Simulation summary

[vdW-DF2] (100) tetragonal Au3 Sb2 Sn1 surface (I4/mmm), 4.0-Å-thick slab: theoretical E_gap = 0.00 eV
[hybrid DFT (HSE06)] (010) monoclinic Ag5 Ga6 Mg1 surface (C2/m), 8.8-Å-thick slab (remark: doubtful): density of states N(E) averaged over approximately E_F ± 0.2 eV = 0.275 states/eV per atom